With HSE06 hybrid DFT, we obtain for the K(Sr) defect in strontium tin oxide Sr2SnO4 (P42/ncm) (1 out of 8) a ΔE_sub of 5.34 eV.